compound, space group, method, bulk modulus B [GPa]
orthorhombic ordered NbMo0.5W0.5, "Ama2, #40", DFT-PBEsol, 233
rhombohedral AlZnPdBa, "R3m, #160", PET-OMat-S (machine-learned potential), 48